DFT results

Crystal; Symmetry; Case; Functional; Result
LaRhGe; -; slab cut parallel to the (11-20) plane, thickness ≈ 8 Å, indices referred to the ordered cell; vdW-DF2; work function φ 4.17 eV
ordered Zr0.75Ti0.25O2; No. 71; -; MACE-MPA-0 (machine-learned potential); mean atomic volume 12.7 Å³/atom